First-principles data

compound & space group & case & method & remark & result \\
\hline
Zr3HfO8 & Amm2, orthorhombic & - & r2SCAN meta-GGA & - & V/N 11 Å³/atom \\
Lu3InO6 & Pm, monoclinic & - & SevenNet-0 (machine-learned potential) & - & arithmetic mean of the Voigt and Reuss shear moduli 49.13 GPa; modulus of elasticity (Hill average) 132.5 GPa; νH 0.348; isotropic aggregate VP 4.935 km s⁻¹; transverse elastic wave velocity in the polycrystal 2.383 km s⁻¹; Debye temperature derived from elastic moduli 329.9 K \\
MgKSb & P4/nmm, tetragonal & -2% biaxial strain in the (001) plane & DFT-LDA & - & strain energy per atom 4.581 meV/atom; average in-plane stress (tensile positive) -1.266 GPa \\
pyrochlore Y2Ge2O7 & Fd-3m & -1.2% uniaxial strain along [111] & DFT (PBE) & doubtful & hole effective mass (harmonic mean over directions) 1.627 m0 \\